Computed values

Crystal, Space group, Method, ΘD (elastic) [K]
Pt₂CuAg, No. 123, PBEsol, 250.8